K interstitial in a-ZnSnO3, charge +1, mean over cells | r2SCAN (remark: not checked against measurements; a learned potential made the glass) | Em for migration 10 Å away from the lowest-energy site 2.59 eV
Co interstitial in a-SrTiO3, charge 0, mean over cells | PBEsol on r2SCAN geometries (remark: not checked against measurements; a learned potential made the glass; charge or spin leaves the guest in some cells; an electronic state is unsure) | Em for migration 10 Å away from the lowest-energy site 2.14 eV
Rh interstitial in a-SrTiO3, charge 0, mean over cells | PBEsol on r2SCAN geometries (remark: not checked against measurements; a learned potential made the glass) | Em for migration 10 Å away from the lowest-energy site 1.47 eV
Ti interstitial in a-La2O3, charge +4, mean over cells | r2SCAN (remark: not checked against measurements; a learned potential made the glass; a saddle is unconfirmed; a lower path may be missing; the glass settles at the lowest site, which raises the barrier) | Em for migration 10 Å away from the lowest-energy site 8.38 eV
Co interstitial in a-GeO2, charge 0, mean over cells | r2SCAN+rVV10 on r2SCAN geometries (remark: not checked against measurements; a learned potential made the glass; charge or spin leaves the guest in some cells) | Em for migration 10 Å away from the lowest-energy site 2.73 eV
interstitial Zr in a-SiN:H with 20 at.% H, charge 0, mean over cells | r2SCAN (remark: not checked against measurements; the glass is a bond-switching model; a lower path may be missing; a saddle is unconfirmed; the guest binds to a flaw of the glass in some cells) | Em for migration 10 Å away from the lowest-energy site 5.21 eV
Ni interstitial in a-GeO2, charge 0, mean over cells | r2SCAN (remark: not checked against measurements; a learned potential made the glass; charge or spin leaves the guest in some cells; an electronic state is unsure) | Em for migration 10 Å away from the lowest-energy site 2.39 eV
an extra Co atom in densified amorphous SiO2, charge +1, mean over cells | r2SCAN (remark: not checked against measurements; the glass is a bond-switching model) | Em for migration 10 Å away from the lowest-energy site 0.70 eV
isolated Co atom dissolved in a-SiO2 (OH:Si = 1:6), charge 0, mean over cells | r2SCAN+rVV10 on r2SCAN geometries (remark: not checked against measurements; the glass is a bond-switching model; a saddle is unconfirmed; a lower path may be missing) | Em for migration 10 Å away from the lowest-energy site 2.20 eV
an extra Ag atom in amorphous Si2N2O, charge +1, mean over cells | PBEsol on r2SCAN geometries (remark: not checked against measurements; a learned potential made the glass; the guest binds to a flaw of the glass in some cells) | Em for migration 10 Å away from the lowest-energy site 2.14 eV
interstitial Ta in organosilicate glass (SiCOH) with CH2 making up a quarter of the inter-silicon bridges, charge 0, mean over cells | HSE06 on r2SCAN geometries (remark: not checked against measurements; the glass is a bond-switching model; a lower path may be missing) | Em for migration 10 Å away from the lowest-energy site 3.51 eV
interstitial Fe in a-SiN:H with 20 at.% H, charge 0, mean over cells | r2SCAN (remark: not checked against measurements; the glass is a bond-switching model; the glass settles at the lowest site, which raises the barrier; a lower path may be missing; the guest binds to a flaw of the glass in some cells) | Em for migration 10 Å away from the lowest-energy site 2.68 eV